KBrCl2 [R-3m, #166], fixed RbBrCl2 cell | DFT (LDA) (remark: without LO-TO splitting) | maximum zone-center phonon frequency (no LO-TO splitting) 281 cm-1
TiCr2 [Fd-3m, #227], biaxial ε_∥ = -3%, (001) plane | MACE-MPA-0 (machine-learned potential) | ΔE vs. the undeformed cell 12.23 meV atom⁻¹ | half-trace of the in-plane stress tensor (compression negative) -5.362 GPa
copper aluminum telluride [R3m, #160], +4.5% strain along the [1-100] axis, no transverse cell relaxation | hybrid DFT (HSE06) | lowest zone-center optical phonon frequency (negative if imaginary) 43.46 cm-1
KLiMgTe2 [Cm, #8] | DFT (r2SCAN) | volume 31.6 Å^3/atom
Ca2C4N4Se3S [P1] | DFT-PBEsol (remark: doubtful) | effective mass of electrons 1.23 m_0
LaLuH4 [P4/nmm], 2 + 2 superlattice | PET-OMat-S (machine-learned potential) | volume 12.6 Å^3/atom
Cd2Sn3O8 [C2/m, #12] | hybrid DFT (HSE06) | Debye temperature from elastic constants 343.0 K
CaVB4 [P6/mmm, #191] | DFT-PBEsol | room-temperature resistivity 19.6 micro-ohm cm
V5Ga [Cmmm, #65] | hybrid DFT (HSE06) | N(E) within ~0.2 eV of E_F 0.561 states/eV per atom
Ir3Zn [Cmmm, #65] | DFT-PBEsol | calculated VBM–CBM gap 0.00 eV
BaSrZn [P4/mmm, #123], fixed BaCaZn cell | hybrid DFT (HSE06) | N(E) within ~0.2 eV of E_F 0.754 states/eV per atom
Ti4AlSn [C2/m] | HSE12s | volume 17.2 Å^3/atom
CsRbSn2O3 [R-3m, #166] | QSGW | calculated smallest valence-to-conduction band gap at the same k-point 2.890 eV
TiAuAg2 [I4/mmm, #139], fixed ScAuAg2 cell | DFT-PBEsol | nearest-neighbor distance averaged over all atoms 2.881 Å | average distance from the Ti site to its 12 nearest neighbors 2.908 Å
ordered MnS0.75Te0.25 [Cm, #8], fixed Cd4S3Te cell | DFT-PBEsol (remark: doubtful: the gap is so narrow that the bands may be crossed or inverted) | calculated VBM–CBM gap 0.05 eV
gold difluoride [Cmce, #64], under uniaxial strain of -2% in the [001] direction | vdW-DF2 | volume 15.9 Å^3/atom
AlCrO2Cl2 [Pmm2] | r2SCAN+D3(BJ) (remark: without LO-TO splitting) | maximum zone-center phonon frequency (no LO-TO splitting) 709 cm-1
MoGeSi [Imm2, #44], fixed TiGeSi cell | DFT-PBEsol | N(E) within ~0.2 eV of E_F 0.362 states/eV per atom | mean carrier speed at the Fermi energy 4.701 10⁵ m/s | direction-averaged Drude plasma frequency 4.031 eV | bulk resistivity × MFP, directional mean 16.05 10⁻¹⁶ Ω m²
stannite Ag2CdSnSe4 | DFT (r2SCAN) | unit-cell edge length a 6.013 Å | c-axis length 12.41 Å | crystallographic density D_x 5.646 g/cc | nearest-neighbor distance averaged over all atoms 2.599 Å [experiment: Ag2CdSnSe4 (orthorhombic, Cmc21): density 5.821 g/cm³ (X-ray density)]
Ti3MoSi2 [Fmm2, #42], +2% strain along the [010] axis, no transverse cell relaxation | hybrid DFT (HSE06) (remark: without LO-TO splitting) | maximum zone-center phonon frequency (no LO-TO splitting) 464 cm-1
thortveitite (Sc2Si2O7) [C2/m], -1.5% biaxial strain in the (100) plane | PET-OMat-S (machine-learned potential) | ΔE vs. the undeformed cell 4.083 meV atom⁻¹ | half-trace of the in-plane stress tensor (compression negative) -3.703 GPa
CaHfPt2Al [I-4m2, #119] | DFT (LDA) | N(E) within ~0.2 eV of E_F 0.695 states/eV per atom
Pd2AuIn [P4/mmm, #123] | MACE-MPA-0 (machine-learned potential) | incompressibility 133 GPa
SrCdSi [I-4m2, #119] | hybrid DFT (HSE06) | calculated VBM–CBM gap 0.00 eV